First-principles data

PBEsol ΔSCF on r2SCAN+rVV10 geometries gives a surface Hf atom (bonded to 6 O, and to C of the adsorbate; 3.3 Å below the adsorbate-free surface's top heavy atom) beside intact adsorbed CO on a-HfO2 functionalized with OH at 6.7 groups/nm² (adsorbed at a surface density of 0.84 × 10¹⁴ per cm²) (remark: its lab check passed, but had no case like this; one small patch, and a learned potential made the glass; less sure for a transition metal in a compound) a Hf 4f7/2 chemical shift referenced to the substrate's own Hf 4f7/2 line of 0.26 eV.

HSE06 ΔSCF on r2SCAN+rVV10 geometries gives a Hf atom (in C10H10ClHf; bonded to Cl and 10 C, and to O of the surface) of the adsorbed product of the step O-H* + HfCp2Cl2 → O-Hf(C5H5)2Cl* + HCl on low-cristobalite SiO2 (101) facet terminated by single silanols at 4.9/nm² (adsorbed at a surface density of 0.61 × 10¹⁴ per cm²) (remark: not checked against measurements; the product may have lower forms; less sure for a transition metal in a compound) a core-level Hf 4f7/2 binding-energy shift (relative to Hf bonded to 2 Cl and 10 C in gaseous HfCp2Cl2) of 0.15 eV.